First-principles data

F-43m ZnTe(110) on Ia-3 Ho2O3(110)
functional: r²SCAN+rVV10
work of separation: 0.573 J/m²
shortest distance across: 1.95 Å
interface dipole: 1.62 eV

Zr2InN (0001)/BAs (111)B
functional: r²SCAN+rVV10 with HSE06 band edges
remark: this method failed a lab check: a barrier's change between two metals on one substrate
electron barrier: 0.478 eV
hole barrier: 1.28 eV

cubic CdSe (111)A grown on Sb2Te2Se (0001)
functional: r²SCAN+rVV10 with HSE06 band edges
valence offset (film less substrate): -0.261 eV
conduction offset (film less substrate): 0.922 eV

monolayer GaSe on HfN(100)
functional: r²SCAN+rVV10
remark: the sheet didn't stay whole
unrelaxed work of separation: 1.90 J/m²
spacing: 2.79 Å
work function of the contact: 2.29 eV
change of vacuum level on adding the sheet: 2.01 eV

amorphous HfO2–TiTl interface
functional: r²SCAN with HSE06 band edges
remark: a learned potential made the glass; doubtful
hole barrier: 4.15 eV

SrY2O4 (001) on BaMgF4 (010)
functional: r²SCAN+rVV10
work of separation: 0.914 J/m²
shortest distance across: 2.00 Å
interface dipole: 0.100 eV

SnSe2 on MoSi2N4
functional: r²SCAN+rVV10
binding energy: 15.9 meV/Å²
spacing: 3.43 Å
interface dipole: 0.121 eV

HfNCl/GaSe van der Waals heterostructure
functional: r²SCAN+rVV10 with HSE06 band edges
remark: this method failed a lab check: barrier for holes
hole barrier from the lower sheet into the upper: 1.14 eV